| Crystal | Symmetry | System | Functional | Remark | Energy per atom referenced to the R3m-ordered phase with 25% unlike pairs [meV atom⁻¹] |
|---|---|---|---|---|---|
| GaAlP2 | R3m | R3m order with 12% unlike pairs | HSE06 | doubtful: it includes the strain energy of another functional's geometry | -0.471 |